Calculated properties

With r2SCAN meta-GGA, we obtain for HfZrN2 [Pmmn] a density of states within about 0.2 eV of the Fermi level of 0.265 states/eV per atom.
Calculations on the (110) surface plane of Ir₃CoSi₂ [Pmc2₁, #26] (slab thickness = 10.4 Å) with DFT (PBEsol) yield a mean distance to the nearest neighbour of 2.363 Å, a distance between the film's outermost nuclei of 9.220 Å and a shortest distance between two atoms of 2.307 Å.
With DFT (PBEsol), we obtain for PtPdNi2Si2 [P4mm] a density of states within about 0.4 eV of the Fermi level of 0.203 states/eV per atom.
With r2SCAN meta-GGA, we obtain for the (110) surface plane of BaLa₈Ir₄ [C2/m, #12] (slab thickness = 4.1 Å) a density of states within about 0.2 eV of the Fermi level of 0.772 states/eV per atom.
Calculations on Nb₃WV₂C₆ [Pm, #6] with r2SCAN meta-GGA yield a lattice constant a of 5.362 Å, a lattice constant b of 3.086 Å and a lattice constant c of 7.510 Å.
With r2SCAN meta-GGA, we obtain for Ti₃NbMo₂Al₄ [P1, #1] a density of states within about 0.4 eV of the Fermi level of 0.711 states/eV per atom and an energy of mixing from Ti2MoAl2 and Nb2MoAl2 in the C2/m structure of 1.929 meV/atom.
Calculations on the (101) surface plane of CsCuF₃ [P4/mbm, #127] (slab thickness = 10.0 Å) with r²SCAN+D3(BJ) yield an electron affinity of 5.1 eV.
Calculations on La substituting for Ba in Ba2PbB6O12 [R-3] (1 in 4) with OFR2 yield a net spin moment of the cell of 1 μB and a largest spin moment on one atom of 0.237 μB.
Calculations on In substituting for Ti in HfTiS2Se2 [P2/m] (1 in 4) with DFT-LDA (remark: doubtful: it includes the strain energy of another functional's geometry) yield a substitution energy of 3.2 eV.
With r2SCAN meta-GGA, we obtain for Mg₅Pd [P4/mmm, #123] a density of states within about 0.2 eV of the Fermi level of 0.321 states/eV per atom.
With r2SCAN meta-GGA, we obtain for Zr₂Mo₂SiGe [P2₁/m, #11] an energy of formation of -0.7 eV/atom.
Calculations on the (10-10) surface plane of LaScPd₂Ga₂ [P-3m1, #164] (slab thickness = 15.4 Å) with r²SCAN+SOC yield a surface energy of 1.5 J/m2.
Calculations on Ni at the Cu position (Ni_Cu) in LaCuO₂ [P6₃/mmc, #194] (on 1 of 8 sublattice sites) with r2SCAN meta-GGA yield a lattice constant a of 3.848 Å, a lattice constant c of 11.27 Å, a mean distance from the doped site to its 2 nearest neighbours of 1.771 Å and a change in volume per atom of -0.073 %.
With r2SCAN meta-GGA, we obtain for Au₄Ag₃In₂ [C2/m, #12] a density of states within about 0.4 eV of the Fermi level of 0.286 states/eV per atom, a shear modulus (Hill average) of 14.39 GPa, a Young's modulus (Hill average) of 41.40 GPa, a Poisson's ratio (Hill average) of 0.438, a longitudinal speed of sound in a polycrystal of 3.110 km/s and a transverse speed of sound in a polycrystal of 1.031 km/s.
Calculations on the (010) surface plane of Cu₂SiSe₃ [Cc, #9] (slab thickness = 17.4 Å) with HSE06 hybrid DFT yield a calculated smallest direct gap of 1.618 eV.
With DFT (PBEsol), we obtain for neutral Ga on the Al site (Ga_Al) (site 2 of 2) in Ga₆Al₂P₅Sb₃ [R3m, #160] (48-atom host supercell, chemical potentials taken from the elemental phases) a defect formation energy of 0.0 eV.